Calculated properties

ordered HfMo0.5W0.5O5 in No. 8 was studied in DFT-r2SCAN, where its energy of mixing from HfMoO5 and HfWO5 in the Pm structure equals 1.244 meV/atom.